Calculated properties

YAlO3 [Pnma] by SevenNet-0 (machine-learned potential) -> K_0 186 GPa [expt.: bulk modulus 192 GPa]